DFT results

[DD-RSH-CAM] cubic ZnTe, Ti interstitial: shortest Ti–Zn separation, defect charge +2 = 2.85 Å, shortest Ti–Zn separation, defect charge +1 = 2.79 Å